First-principles data

Formula & Theory & Result \\
\hline
Σ25 (710)[001] symmetric tilt grain boundary in fcc Al & r²SCAN & minimum Al-Al distance 2.49 Å \\
Σ17 (334)[1-10] symmetric tilt grain boundary in CsCl-type IrAl & r²SCAN & minimum Al-Al distance 2.64 Å; minimum Al-Ir distance 2.41 Å; minimum Ir-Ir distance 2.75 Å \\
Σ3 (44$\bar{5}$)/($\bar{2}$$\bar{2}$7)[1$\bar{1}$0] asymmetric tilt grain boundary in CsCl-type RuAl & r²SCAN & minimum Al-Al distance 2.54 Å; minimum Al-Ru distance 2.40 Å; minimum Ru-Ru distance 2.50 Å \\